First-principles data

Formula & System & Functional & Remark & 0 K thermochemical limit for the reaction [eV] \\
\hline
H⁻ production by DEA to gas-phase P$_2$H$_4$ with PH$_2$PH as the neutral fragment & parent molecule: diphosphane & CCSD(T)//ωB97X-D3(BJ) & not checked against measurements & 2.59 \\
the gas-phase dissociative electron attachment e⁻ + GeMe3(OMe) → GeMe3 + OCH3⁻ & - & ωB97M-V//ωB97X-D3(BJ) & not checked against measurements & 2.51 \\